First-principles data

r2SCAN meta-GGA run on inverse perovskite Ca3SnO, +2.25% biaxial strain in the (110) plane, other dimensions held (remark: without LO-TO splitting) finished: highest zone-center phonon frequency = 282 cm⁻¹
MACE-MPA-0 (machine-learned potential) run on ZrAuCuAl (F-43m, no. 216) finished: shear modulus (Hill average) = 34.39 GPa, Young's modulus (Hill average) = 94.85 GPa, elastic constant C11 = 159.2 GPa, elastic constant C12 = 116.4 GPa, elastic constant C44 = 47.25 GPa, Poisson's ratio (Hill average) = 0.379
DFT (PBEsol) run on Ta2Cu2In (I4/mmm) finished: formation energy = 0.2 eV per atom
DD-PBE0 run on KNaNb2O6 (Pm, no. 6), -2.25% biaxial strain in the (001) plane, other dimensions held finished: calculated smallest direct gap = 4.468 eV
PET-OMat-S (machine-learned potential) run on Cd6Te5S (I222, no. 23) finished: transverse speed of sound in a polycrystal = 1.634 km/s, elastic Debye temperature = 174.2 K
AM05 run on ZnHgBi2As2 (Pm, no. 6) finished: calculated band gap = 0.0 eV
HSE06 hybrid DFT run on V2GaC (P63/mmc), +1.2% uniaxial strain along [11-20] finished: volume = 12 Å³ per atom
DFT (PBEsol) run on rutile VO2 (P4_2/mnm, no. 136), at 4.5 GPa (remark: without LO-TO splitting) finished: highest zone-center phonon frequency = 720 cm⁻¹ [observed: VO2 (low-temperature phase, P21/c) at ambient pressure: highest zone-centre phonon = 710 cm⁻¹ (infrared-active, E perpendicular to a_m, infrared spectroscopy)]